| compound | symmetry | case | theory | remark | result |
|---|---|---|---|---|---|
| surface reaction SiH3Cl* → SiH2Cl* + H* over CoSi(100) (Co/Si termination) at an iPr-amd coverage of 1.3 per nm² | - | 1.56 nm² cell, iPr-amd: N,N'-diisopropylacetamidinate | harmonic transition-state theory on rev-vdW-DF2 | this method missed its lab check on clean surfaces' barriers | log₁₀(k_−1/s⁻¹), reverse step, per site with θ = 1 for each reacting adsorbate, T = 300 °C 8.3; log10 of the reactive sticking coefficient at 300 °C, neglecting site blocking by the layer 0.0 |
| amorphous Al2O3 with 7.2 OH per nm² | - | surface Al atom (bonded to 4 O; 3.0 Å below the adsorbate-free surface's top heavy atom) beside reacted Mo(NtBu)2(NMe2)2 (turned into C12H31MoN4 (with H from the slab, on O)), coverage 0.45 per nm² | HSE06 ΔSCF on r2SCAN+rVV10 geometries | its lab check passed, but had no case like this; one small patch, and a learned potential made the glass; the surface is metastable, as it has a lower form; its calibration, in a metal, may not carry over; other products may be lower | Al 2p3/2 BE (vs. E_vac of the adsorbate-free surface, one-point calibration to experiment) 79.31 eV |
| I atom transfer from adsorbed SiIOH to the Si-terminated Mo5Si3(110) surface, leaving SiOH* | - | - | r2SCAN+rVV10//rev-vdW-DF2 | the same calculation in rev-vdW-DF2 missed its lab check | E_TS − E_IS, with the adsorbed reactant as initial state 0.33 eV |
| bond-breaking step that turns adsorbed SiI3CH2CHCH2 into adsorbed SiI2CH2CHCH2 plus iodine adatom on Co/Si-terminated CoSi2(110) | - | - | rev-vdW-DF2 | this method missed its lab check | E_TS − E_IS, with the adsorbed reactant as initial state 0.53 eV; transition-state energy referenced to the vapour-phase reactant -1.22 eV |
| near-interface As vacancy in HfO2/GaAs(110) | - | IF 1, upper (110) GaAs face against HfO2, depth 3.1 Å in GaAs, NN: 4 Ga | HSE06 | one site in one model; one charge is only metastable; the defect moves or rebonds away from this site; this method missed its lab check | trap energy E_T − E_V for the -1/-2 transition, with respect to the GaAs valence band 1.37 eV; E_c − E(-1/-2), GaAs -0.12 eV; (-1/-2) charge transition level above the a-HfO2 VBM 4.82 eV; (-1/-2) charge transition level below the CBM of amorphous HfO2 0.74 eV |
| La2Si2O7 in the amorphous state | - | reaction Si-O + CH3OH → Si-OCH3 + H-O of one molecule with one Si-O bond, one scissile bond (1.62 Å, chosen for a low TS), attacked Si center bound to 4 O, leaving-group O to 1 Si and 2 La at 85° and 125° to the scissile bond | transition-state theory on r2SCAN+rVV10 | not checked against measurements; a learned potential made the glass; other bonds change too; may be several orders of magnitude too high; the search is unsure in glasses with a metal; includes the molecule's move from another atom, where it may react more easily; rough, as the saddle's unstable mode wasn't resolved; no tunnelling or back reaction | log₁₀ of the elementary-step rate constant in s⁻¹ once the molecule has reached the bond, at 25 °C -4.3 |
| zinc-blende CdTe | F-43m | vacancy of Te next to a vacancy of Te, in its lowest form at each charge | r²SCAN | not checked against measurements | lowest eigenvalue of the elastic dipole tensor in charge state 0 (positive for lattice expansion) -12.8 eV; intermediate principal elastic dipole component, charge 0 (sign convention: positive = expansive) -9.4 eV; highest principal component of the elastic dipole tensor, P_max (charge state 0, positive for expansion of the host) -6.8 eV |
| first transition state in the aqueous cleavage of the Zn-O bond of Zn(OH)(H2O)2-OSn(OH)3 (a cluster model of an oxide of In, Ga, Zn or Sn, such as IGZO or ITO) by H3PO4 | - | 3 further explicit waters, etchant at 1 mol/L, a path on which the metal first binds the new group; at this point: Zn-O forms | B3LYP-D4/C-PCM | a structure keeps a stray imaginary mode | imag. freq. (abs. value) 71 cm-1; angle between the incoming and leaving groups at the reaction center 83 degrees |